DFT (r2SCAN) predicts that Cu in Fm-3m, #225 (under a constant hydrostatic pressure of 4 GPa, in tension along [111], other stresses relaxed, stress and strain counted from the hydrostatic state) (remark: past the first instability in r2SCAN) has an enthalpy change ΔH at a tensile strain of 12.5% of 109.2 meV per atom, an enthalpy change ΔH at a tensile strain of 15% of 148.6 meV per atom, an enthalpy change ΔH at a tensile strain of 17.5% of 190.8 meV per atom, an enthalpy change ΔH at a tensile strain of 18.1% of 201.1 meV per atom, an enthalpy change ΔH at a tensile strain of 18.8% of 212.1 meV per atom and an enthalpy change ΔH at a tensile strain of 20% of 234.3 meV per atom.
DFT (r2SCAN) gives AlN in P6₃mc, #186 (wurtzite structure, under a constant hydrostatic pressure of 4 GPa, in tension along [0001], other stresses relaxed, stress and strain counted from the hydrostatic state) an enthalpy change ΔH at a tensile strain of 15% of 245.5 meV per atom, an enthalpy change ΔH at a tensile strain of 17.5% of 318.7 meV per atom, an enthalpy change ΔH at a tensile strain of 18.8% of 355.2 meV per atom and an enthalpy change ΔH at a tensile strain of 20% of 390.4 meV per atom.
DFT (r2SCAN) predicts that InP in F-43m, #216 (under a constant hydrostatic pressure of 8 GPa, in tension along [100], other stresses relaxed, stress and strain counted from the hydrostatic state) has an enthalpy change ΔH at a tensile strain of 15% of 113.0 meV per atom and an enthalpy change ΔH at a tensile strain of 17.5% of 156.9 meV per atom.
DFT (r2SCAN) gives TaN in P-6m2, #187 (WC-type structure, under a constant hydrostatic pressure of 8 GPa, in tension along [0001], other stresses relaxed, stress and strain counted from the hydrostatic state) (remark: past the first instability in r2SCAN) an enthalpy change ΔH at a tensile strain of 17.5% of 654.6 meV per atom, an enthalpy change ΔH at a tensile strain of 20% of 824.4 meV per atom, an enthalpy change ΔH at a tensile strain of 22.5% of 1005.8 meV per atom, an enthalpy change ΔH at a tensile strain of 25% of 1196.8 meV per atom, an enthalpy change ΔH at a tensile strain of 27.5% of 1395.3 meV per atom and an enthalpy change ΔH at a tensile strain of 30% of 1599.0 meV per atom.
DFT (r2SCAN) predicts that CoSi2 in Fm-3m (fluorite-type structure, under a constant hydrostatic pressure of 4 GPa, in shear on (001) along [110], other stresses relaxed, stress and strain counted from the hydrostatic state) (remark: the structure may change to another form before the highest stress; past the first instability in r2SCAN) has a strain enthalpy at 14.9% shear strain of 78.1 meV per atom, a strain enthalpy at 15.8% shear strain of 85.7 meV per atom, a strain enthalpy at 16.6% shear strain of 93.3 meV per atom, a strain enthalpy at 17.5% shear strain of 101.7 meV per atom, a strain enthalpy at 21% shear strain of 142.7 meV per atom and a strain enthalpy at 24.5% shear strain of 195.3 meV per atom.